| compound | method | remark | W_sep [J/m2] |
|---|---|---|---|
| P63/mmc Hf3Al3C5(0001) on F-43m ZnTe(110) | r²SCAN+rVV10 | this method failed a lab check: work of separation | 1.45 |